Calculated properties

Calculations on ordered Mg0.2Hg0.8S (I-4m2) with the study of doping limits (r2SCAN+rVV10, against HSE06's band edges) yield an upper limit of the Fermi level under n-type doping, measured down from the CBM of -0.61 eV, a p-type pinning level E_pin − E_VBM of 0.14 eV and a lower of the n-type and p-type doping limits of -0.61 eV. Calculations on RhIr5 (Cmmm) with DFT (r2SCAN) yield a volume per atom of 14.1 Å³/atom.